First-principles data

Calculations on diffusion of oxygen along a Σ7 (321)[-111] symmetrical tilt grain boundary in face-centered cubic iridium with RPBE (remark: the same calculation in r2SCAN missed its lab check) yield a barrier to interstitial diffusion of O along [-111] of 0.85 eV and a barrier to interstitial diffusion of O along [1-45] of 1.25 eV. With r2SCAN-D4/SMD//B3LYP-D4, we obtain for H<sub>3</sub>O⁺-assisted cleavage of the Si–O bond by H<sub>3</sub>PO<sub>4</sub> in water for the Si(OH)<sub>3</sub>-OSi(OH)<sub>3</sub> cluster model of SiO<sub>2</sub> (3 further explicit waters, etchant at 1 mol/L, its parts already together, associative path) (remark: this method missed its lab check; the change with temperature is unreliable) a common logarithm of the transition-state theory (TST) rate per bond per second with 1 molar pre-associated etchant at 80 °C of 1.9 and a common logarithm of the transition-state theory (TST) rate per bond per second with 1 molar pre-associated etchant at 160 °C of 1.6. With TASK, we obtain for Ge on Hf's site near the interface of monoclinic HfO2(001) on amorphous SiO2 (0.5 Å into the monoclinic HfO2 from interface 2, at a site bonded to 7 O) (remark: one site in one model; one charge is only metastable; includes a wider rearrangement of the stack; the same calculation in HSE06 missed its lab check) an E(+1/0) − E<sub>v</sub>, m-HfO<sub>2</sub> of -0.04 eV. With r2SCAN+rVV10, we obtain for the removal of one surface atom as YBr3(g) on initially clean bixbyite Y<sub>2</sub>O<sub>3</sub>(111) with 3.1 O atoms per nm² each replaced by 2 Br (1.94 nm² cell) (remark: not checked against measurements; a rebuilt layer, which a real surface needn't reach; an upper bound) a removal energy at the easiest site found, with any ligands taken from the surface of 7.49 eV. With B3LYP-D4/C-PCM with no outer waters, we obtain for [Ru(C<sub>2</sub>H<sub>4</sub>NO<sub>2</sub>)(OH)<sub>3</sub>(H<sub>2</sub>O)](aq) (octahedral, triplet, ligand bound by 1 amine N and 1 carboxyl O; ligand, in any protonation state: glycinate) a distance from the most positive H to its bonded O atom of 0.973 angstrom, an E<sub>ZPE</sub> of 359.0 kJ/mol and a coordination number of Ru of 6. Calculations on the Al<sub>Si</sub>-Li<sub>i</sub> associate in alpha-quartz SiO<sub>2</sub> (charge -1, spin 1/2, about C1 symmetry, nucleus: O with 2 Si at 1.60 to 1.63 Å, 3.63 Å from the atom with the most spin) with PBEsol on HSE06 geometries (remark: this charge is never the stable one) yield an isotropic hyperfine parameter a for ¹⁷O of -32.8 MHz, a uniaxial hyperfine constant b of the oxygen-17 nucleus (A∥ = a + 2b) of -3.92 MHz, a C<sub>Q</sub>(¹⁷O) of -5.07 MHz and a net spin within the atom's Voronoi cell of 0.037 electrons. Calculations on a Mn substitutional on C in Ti2CN [I41/amd, tetragonal] (an ordered alloy) with r²SCAN yield a net Bader charge of manganese of -0.43 e, a local magnetic moment on Mn of 1.00 Bohr magnetons, an Ω<sub>rel</sub> of 9.9 Å3, a closest Mn-Ti contact of 2.08 angstrom, a closest Mn-C contact of 2.15 angstrom and a closest Mn-N contact of 2.22 angstrom. Calculations on C on B's site next to C on N's site in h-BN [P63/mmc] (at the measured lattice, charge 0, atom: C with 1 C at 1.37 Å and 2 B at 1.50 Å, part of the defect) with r2SCAN ΔSCF (remark: such values missed their lab check) yield a C 1s BE shift referenced to the carbon-on-nitrogen defect with charge -1 of 2.88 eV, a C 1s initial-state CLS vs. C_N (q = -1) of 2.88 eV and a core-hole screening contribution to the C 1s binding-energy shift with respect to substitutional C_N with charge -1 of 0.00 eV. Calculations on the reaction La-O + HBr → La-Br + H-O of one molecule with one La-O bond in LaAlO<sub>3</sub> in the amorphous state (at one 2.67 Å bond picked as typical, with the attacked La bonded to 7 O, and the leaving O to 1 Al and 3 La at angles of 100°, 102° and 103° to the bond) with r2SCAN+rVV10 (remark: a learned potential made the glass) yield a calculated zone-centre energy gap of the cell prior to the molecule's arrival of 4.14 eV. With PBEsol on HSE06 geometries, we obtain for the point defect Te<sub>O</sub> in baddeleyite (ZrO<sub>2</sub>) (charge -1, spin 1/2, on the O site with 3 Zr at a mean 2.09 Å, about C1 symmetry, nucleus: Zr with 6 O at 2.11 to 2.26 Å and 1 Te at 2.60 Å, with the most spin) a net spin within the atom's Voronoi cell of 0.303 electrons. With r²SCAN, we obtain for V_O with added N near the a-HfO<sub>2</sub>/a-In<sub>2</sub>O<sub>3</sub> interface (2.4 Å into the amorphous In2O3 from interface 1) (remark: one site in one model; shallow levels aren't counted; includes a wider rearrangement of the stack; a more oxidized form may be more stable) a preferred charge state for a Fermi level at the valence band top of amorphous In<sub>2</sub>O<sub>3</sub> of 5 e. With rev-vdW-DF2, we obtain for Fe_5 cluster on β-Si<sub>3</sub>N<sub>4</sub>(10-10) with 4.5 NH<sub>2</sub> and 4.5 NH groups per nm² (lowest form found, unreacted with the surface) (remark: the same calculation in r2SCAN+rVV10 missed its lab check; may include a change of the surface itself; a cluster changed between flat and heaped in this method; the flat form isn't level) an E<sub>form</sub> per atom (vs. bulk metal) of 1.99 eV and an average binding energy per atom of the supported cluster, free-atom reference (positive = bound) of 3.04 eV.